First-principles data

r2SCAN+U run on triclinic FeLaPbBaO6 [P1] finished: net moment = 0.00 μB/atom
rev-vdW-DF2 run on rhombohedral LuNaS2 [R-3m] finished: net moment = 0.00 μB/atom
r2SCAN+U run on tetragonal U3Rb2O10 [I4/mmm] finished: net moment = 0.00 μB/atom
r²SCAN run on cubic Cd3Sc [Pm-3m] finished: net moment = 0.00 μB/atom